crystal, space group, functional, small-sphere absorption in water over the 400–700 nm range [μm²/μm³], small-sphere absorption in water over the 700–1350 nm range [μm²/μm³]
Rh2GeAs, "Pmc21, #26", r2SCAN meta-GGA, 11, 3.1
Zr2N, P42/mnm, r2SCAN meta-GGA, 16, 7.7
ordered Ta0.5Nb2.5Ru2, "C2/m, #12", r2SCAN meta-GGA, 8.0, 3.0
VRh6Zn, "P4/mmm, #123", r2SCAN meta-GGA, 7.0, 2.2
CsCl-type ThAs, -, r2SCAN meta-GGA, 7.3, 6.7
SrY2Pd3, "P4/mmm, #123", r2SCAN meta-GGA, 32, 7.6
Pd5AuAl6, Cmmm, r2SCAN meta-GGA, 28, 1.8
Y6CO3N2, "C2/m, #12", r2SCAN meta-GGA, 14, 39
ZrPdAl, "Cmcm, #63", r2SCAN meta-GGA, 17, 5.6
Ti6CoNi2, "Amm2, #38", r2SCAN meta-GGA, 9.8, 4.3
SrMg2Cu9, P63/mmc, r2SCAN meta-GGA, 23, 2.3
Ba4CrTa3O12, "Im-3m, #229", r2SCAN+U, 2.0, 24
Ag4Zn8Al, Pmm2, r2SCAN meta-GGA, 12, 2.5
Ca2NiZn7, "P-4m2, #115", r2SCAN meta-GGA, 21, 2.8
Mg2AgAl, Amm2, r2SCAN meta-GGA, 8.3, 2.7
kojonenite (Pd7SnTe2), -, r2SCAN meta-GGA, 26, 5.4
Sc2S3-type Yb2Se3, -, r2SCAN+rVV10, 4.7, 16
BaAuInSn2, "Imm2, #44", r2SCAN meta-GGA, 14, 5.4
Ti3Cu3O, Fd-3m, r2SCAN meta-GGA, 16, 5.5
Sc2Zn2Ga, "Cmmm, #65", r2SCAN meta-GGA, 18, 7.5
YNi3ZnAl, P2/m, r2SCAN meta-GGA, 23, 5.4
Sr2Pd6GaGe, C2/m, r2SCAN meta-GGA, 17, 7.7
Ce6Mg23Si, "Fm-3m, #225", r2SCAN meta-GGA, 16, 4.3
Y2AlSiC, "P21/m, #11", r2SCAN meta-GGA, 14, 5.1
TiTaTe4, "P-3m1, #164", r2SCAN+rVV10, 16, 7.4
Ba4SrPa3O12, "Im-3m, #229", r2SCAN meta-GGA, 0.72, 0.30
VW4Mo, "P-3m1, #164", r2SCAN meta-GGA, 11, 4.2
Sc5Mg2Ni2Au, P4/mbm, r2SCAN meta-GGA, 22, 6.3
Y3Mg4, I4/mmm, r2SCAN meta-GGA, 21, 5.7
BaAg3S3, "P63/m, #176", r2SCAN+rVV10, 1.9, 19
SrMg2Ag2Sn2, "R-3m, #166", r2SCAN meta-GGA, 10, 4.6
Mg3Pd3Ga8, "Immm, #71", r2SCAN meta-GGA, 13, 4.0